DSH run on ilmenite-type ZnTiO3 (R-3) finished: calculated band gap = 5.69 eV [experiment: band gap 3.06 eV]